Simulation summary

| Compound | Space group | Case | Theory | Cubic forces at classical thermal displacements percent of harmonic | Four phonon percent of heat carrying phonons scattering | Tunnelling percent of conductivity |
|---|---|---|---|---|---|---|
| rhombohedral AgInS₂ | R-3m | at 300 K | DFT (r2SCAN) | 20 | 21 | 2 |
| monoclinic ZnMnGa₄S₈ | C2 | at 300 K | DFT (r2SCAN) | 18 | 9 | 1 |